Computed values

| Crystal | System | Functional | Shortest central atom–ligand distance d(Zr–Cl) [Å] | Maximum Zr–Cl distance (central atom to ligand) [Å] | Distance from central Zr to ligand C [Å] | Smallest C2H4-Zr-Cl angle [degrees] | Largest C2H4-Zr-Cl angle [degrees] | min ∠Cl-Zr-Cl [deg] |
|---|---|---|---|---|---|---|---|---|
| gaseous ZrCl4(C2H4) | name: tetrachloro(ethylene)zirconium | ωB97X-D3(BJ) | 2.314 | 2.334 | 3.032 | 77 | 176 | 99 |